Calculated properties

antiperovskite Ti3InN by HSEsol -> calculated band-gap energy 0.00 eV
CeLu2In3 in P4/mmm, No. 123 by PET-OMat-S (machine-learned potential) -> volume 26.1 Å³ per atom
AgPd2Zn in Fm-3m, No. 225, initial space group I4/mmm by rMS-RPBEl -> density of states within about 0.2 eV of the Fermi energy 0.189 states/eV per atom, average electron speed at the Fermi level 9.535 10⁵ m/s, E − E(Fm-3m) -0.04 meV/atom
Hf4Mo in R-3m, No. 166, in the Ta4Mo lattice by r²SCAN -> elastic constant C33 360.0 GPa, elastic constant C44 63.74 GPa, Voigt-Reuss-Hill Poisson ratio ν_VRH 0.349, isotropic aggregate VP 4.469 km/s, shear sound speed (polycrystalline) 2.151 km/s, elastic Debye temperature θD 277.5 K
TaW2Cu in Fm-3m by OFR2 -> calculated band-gap energy 0.00 eV
β-TeO2 in Pbca by rev-vdW-DF2 -> electron effective mass 0.50 m0
Li14Mn2O9 in P-3, No. 147, ε_biax = +2% in the (0001) plane by HISS -> max. atomic spin moment ms 4.135 Bohr magnetons, E(ε) − E(0) 3.371 meV/atom, mean in-plane normal stress in the tension-positive convention 2.848 GPa
Hg3Zn3Se4Te2 in Cm, No. 8, (100) biaxial strain, ε∥ = +1.6%, ε⊥ = 0 by GGA-PBEsol -> E(ε) − E(0) 4.607 meV/atom, mean in-plane normal stress in the tension-positive convention 1.706 GPa